Calculated properties

GGA-PBEsol predicts that the band of the rock of CH3 bonded to Si (the highest in wavenumber of 3 such; 3 modes per cell) at the reacting site before the step O-SiMe3* + AlMe2(OiPr) → O-AlMe(OiPr)* + SiMe4 (earlier: SiMe3(NMe2) binds at O-H and loses NMe2 as HNMe2) on (101) surface of α-cristobalite SiO₂ with 4.9 Q³ silanols/nm² (in-plane cell area of 1.6 nm²) (remark: not checked against measurements; rough, from few k-points) has an IR band intensity per simulation cell (sum over both field directions parallel to the surface) of 390 km/mol. r²SCAN ΔSCF on r²SCAN+rVV10 geometries gives a W atom (bonded to 6 F) of intact adsorbed WF6 on fluorinated monoclinic HfO₂(1̄11) surface (18.3 F/nm²) (adsorbate coverage of 0.76 per nm²) (remark: its lab check passed, but had no case like this; the surface is metastable, as it has a lower form; its calibration, in a metal, may not carry over; a bond of the surface opens; less sure, as electrons probably drifted into a level that the hole pulls down; functionals disagree widely; less sure for a transition metal in a compound) a binding energy E_b of the tungsten 4f7/2 level with respect to the vacuum level of the surface without adsorbates (calibrated to one measured line) of 45.76 eV.